DFT results

Calculations on TS1 for Si-O hydrolysis of Si(OSiH<sub>3</sub>)(OH)<sub>2</sub>-OSiH<sub>3</sub> (SiO<sub>2</sub> cluster model) in water (2 further explicit waters, in pure water, associative path; at this point: Si-O forms) with B3LYP-D4/C-PCM yield a distance between the central Si and the leaving O of 1.636 angstrom, an absolute value of the imaginary frequency of 90 cm-1, an interatomic distance r(Si-O) for the developing bond of 2.207 angstrom and a bond angle between the attacking and departing groups of 82 °.